{"formula": "orthorhombic Na₂InSn₂Cl₇", "sg": "No. 44", "xc": "r2SCAN+rVV10", "nearest-neighbour Sn–Cl distance [Å]": 2.55, "nearest-neighbour Na–Cl distance [Å]": 2.75, "nearest-neighbour In–Cl distance [Å]": 3.09}
{"formula": "monoclinic KAgInF₆", "sg": "No. 5", "xc": "r2SCAN meta-GGA", "nearest-neighbour In–F distance [Å]": 2.03, "nearest-neighbour Ag–F distance [Å]": 2.12, "nearest-neighbour K–F distance [Å]": 2.62}
{"formula": "monoclinic SrGaGe₃", "sg": "No. 11", "xc": "r2SCAN meta-GGA", "smallest germanium–germanium separation d_min [Å]": 2.46, "nearest-neighbour Ga–Ge distance [Å]": 2.51, "nearest-neighbour Sr–Ge distance [Å]": 3.19}
{"formula": "tetragonal Fr₄TlF₅", "sg": "No. 79", "xc": "r2SCAN meta-GGA", "nearest-neighbour Tl–F distance [Å]": 2.37, "nearest-neighbour Fr–F distance [Å]": 3.01}
{"formula": "tetragonal ScCuAg₂", "sg": "No. 119", "xc": "r2SCAN meta-GGA", "nearest-neighbour Cu–Ag distance [Å]": 2.85, "nearest-neighbour Sc–Ag distance [Å]": 2.85, "nearest-neighbour Sc–Cu distance [Å]": 2.85}
{"formula": "orthorhombic Sc₃CoAl₅", "sg": "No. 38", "xc": "r2SCAN meta-GGA", "nearest-neighbour Co–Al distance [Å]": 2.37, "nearest-neighbour Sc–Al distance [Å]": 2.81}
{"formula": "L12 TaCo₃", "xc": "r2SCAN meta-GGA", "nearest-neighbour Ta–Co distance [Å]": 2.56}
{"formula": "monoclinic Mg₁₂Ag₂Ga₅", "sg": "No. 12", "xc": "r2SCAN meta-GGA", "smallest gallium–gallium separation d_min [Å]": 2.68, "nearest-neighbour Mg–Ag distance [Å]": 2.70, "nearest-neighbour Ag–Ga distance [Å]": 2.72, "nearest-neighbour Mg–Ga distance [Å]": 2.74}
{"formula": "Sr3Al2Sb4", "sg": "C2/m", "xc": "r2SCAN+rVV10", "nearest-neighbour Al–Sb distance [Å]": 2.60, "nearest-neighbour Sr–Sb distance [Å]": 3.24}
{"formula": "Co4Ni3Pt", "sg": "Pmma", "xc": "r2SCAN meta-GGA", "smallest cobalt–cobalt separation d_min [Å]": 2.40, "smallest nickel–nickel separation d_min [Å]": 2.48, "nearest-neighbour Co–Ni distance [Å]": 2.49, "nearest-neighbour Ni–Pt distance [Å]": 2.50}
{"formula": "tetragonal NaLaCu₂F₈", "sg": "No. 97", "xc": "r2SCAN meta-GGA", "nearest-neighbour Cu–F distance [Å]": 1.89, "nearest-neighbour La–F distance [Å]": 2.42, "nearest-neighbour Na–F distance [Å]": 2.43}
{"formula": "monoclinic LaMgPt", "sg": "No. 11", "xc": "r2SCAN meta-GGA", "nearest-neighbour Mg–Pt distance [Å]": 2.76, "nearest-neighbour La–Pt distance [Å]": 3.04}
{"formula": "tetragonal CaHfRh₄Si₄", "sg": "No. 123", "xc": "r2SCAN meta-GGA", "smallest silicon–silicon separation d_min [Å]": 2.31, "nearest-neighbour Rh–Si distance [Å]": 2.36, "nearest-neighbour Hf–Si distance [Å]": 3.05, "nearest-neighbour Ca–Si distance [Å]": 3.09}
{"formula": "tetragonal Ca₈Bi₅I", "sg": "No. 82", "xc": "r2SCAN+rVV10", "nearest-neighbour Ca–Bi distance [Å]": 3.15, "nearest-neighbour Ca–I distance [Å]": 3.33}
{"formula": "orthorhombic CaMn₂O₄", "sg": "No. 70", "xc": "r2SCAN+U", "nearest-neighbour Mn–O distance [Å]": 1.92, "nearest-neighbour Ca–O distance [Å]": 2.26}
{"formula": "triclinic NaBa₆", "sg": "No. 2", "xc": "r2SCAN meta-GGA", "nearest-neighbour Na–Ba distance [Å]": 4.11, "smallest barium–barium separation d_min [Å]": 4.29}
{"formula": "TlIF", "sg": "P21/c", "xc": "r2SCAN+rVV10", "nearest-neighbour Tl–F distance [Å]": 2.50, "nearest-neighbour I–F distance [Å]": 2.59}
{"formula": "hexagonal LaNi₂Ge", "sg": "No. 194", "xc": "r2SCAN meta-GGA", "nearest-neighbour Ni–Ge distance [Å]": 2.41, "nearest-neighbour La–Ni distance [Å]": 2.91}
{"formula": "orthorhombic Ba₂SrBiO₅", "sg": "No. 36", "xc": "r2SCAN meta-GGA", "nearest-neighbour Bi–O distance [Å]": 2.08, "nearest-neighbour Sr–O distance [Å]": 2.43, "nearest-neighbour Ba–O distance [Å]": 2.54}
{"formula": "monoclinic ScMgAg₄", "sg": "No. 12", "xc": "r2SCAN meta-GGA", "nearest-neighbour Mg–Ag distance [Å]": 2.84, "smallest silver–silver separation d_min [Å]": 2.88, "nearest-neighbour Sc–Ag distance [Å]": 2.90}
{"formula": "Cs3AgSi4", "sg": "Pmmn", "xc": "r2SCAN meta-GGA", "smallest silicon–silicon separation d_min [Å]": 2.39, "nearest-neighbour Ag–Si distance [Å]": 2.58, "nearest-neighbour Cs–Ag distance [Å]": 3.61}
{"formula": "orthorhombic Cr₂FeIr₆", "sg": "No. 69", "xc": "r2SCAN meta-GGA", "nearest-neighbour Cr–Ir distance [Å]": 2.63, "nearest-neighbour Fe–Ir distance [Å]": 2.64}
{"formula": "La2MnZnN", "sg": "P4/mmm", "xc": "r2SCAN meta-GGA", "nearest-neighbour Mn–N distance [Å]": 1.91, "nearest-neighbour La–N distance [Å]": 2.64, "nearest-neighbour La–Zn distance [Å]": 3.26}
{"formula": "orthorhombic LaAg₂Al₁₀", "sg": "No. 69", "xc": "r2SCAN meta-GGA", "smallest aluminum–aluminum separation d_min [Å]": 2.67, "smallest silver–silver separation d_min [Å]": 2.68, "nearest-neighbour La–Al distance [Å]": 3.33}
{"formula": "tetragonal Sr₈Bi₅Te", "sg": "No. 82", "xc": "r2SCAN+rVV10", "nearest-neighbour Sr–Bi distance [Å]": 3.36, "nearest-neighbour Sr–Te distance [Å]": 3.37}
{"formula": "tetragonal Dy₄Co₃Ga₁₆", "sg": "No. 123", "xc": "r2SCAN meta-GGA", "nearest-neighbour Co–Ga distance [Å]": 2.37, "smallest gallium–gallium separation d_min [Å]": 2.53, "nearest-neighbour Dy–Ga distance [Å]": 2.97}
{"formula": "cubic plutonium trioxide", "sg": "No. 221", "xc": "r2SCAN meta-GGA", "nearest-neighbour Pu–O distance [Å]": 2.05}
{"formula": "tetragonal Hf₂ZrRu₅B₂", "sg": "No. 127", "xc": "r2SCAN meta-GGA", "nearest-neighbour Ru–B distance [Å]": 2.21, "nearest-neighbour Zr–Ru distance [Å]": 2.70, "nearest-neighbour Hf–B distance [Å]": 2.72}
{"formula": "rhombohedral Rb₂RhU₃O₁₂", "sg": "No. 166", "xc": "r2SCAN meta-GGA", "nearest-neighbour Rh–O distance [Å]": 1.96, "nearest-neighbour U–O distance [Å]": 1.99, "nearest-neighbour Rb–O distance [Å]": 3.36}
{"formula": "Ca2RhGa6", "sg": "C2/m", "xc": "r2SCAN meta-GGA", "nearest-neighbour Rh–Ga distance [Å]": 2.52, "nearest-neighbour Ca–Ga distance [Å]": 3.03}
{"formula": "monoclinic MnPdVSe₄", "sg": "No. 8", "xc": "r2SCAN meta-GGA", "nearest-neighbour V–Se distance [Å]": 2.49, "nearest-neighbour Pd–Se distance [Å]": 2.56, "nearest-neighbour Mn–Se distance [Å]": 2.61}
{"formula": "trigonal Co₄Ta₂O₉", "sg": "No. 165", "xc": "r2SCAN+U", "nearest-neighbour Ta–O distance [Å]": 1.90, "nearest-neighbour Co–O distance [Å]": 2.03}